First-principles data

- a shorted capacitor of tetragonal (P4mm) PbTiO3 (001) between Pt(001) electrodes, 17 cation planes thick, ending in PbO, fcc Pt strained to fit the film, abrupt single-domain model, with Ba in place of all the outermost cations at its top interface, polarized toward the top interface, at the interface that the polarization points away from: r²SCAN+rVV10 (remark: not checked against measurements) areal density of contacts from the film's O to the electrode's Pt 6.6 per nm², shortest length of contacts from the film's O to the electrode's Pt 2.02 Å, mean length of contacts from the film's O to the electrode's Pt 2.02 Å, areal density of contacts from the film's Pb to the electrode's Pt 6.6 per nm², shortest length of contacts from the film's Pb to the electrode's Pt 2.72 Å, mean length of contacts from the film's Pb to the electrode's Pt 2.72 Å